Task: estimate the r2SCAN result for ordered W<sub>0.5</sub>Mo<sub>0.5</sub>Se<sub>3</sub> (#123) (remark: doubtful: it includes the strain energy of another functional's geometry).
Answer: formation energy per atom 0.18 eV per atom

Task: estimate the PBEsol result for BaCaSb4 (Pm) (-3% biaxial strain in the (100) plane, other dimensions held).
Answer: strain energy E<sub>s</sub> 16.61 meV atom⁻¹ and half-trace of the in-plane stress tensor (compression negative) -3.069 GPa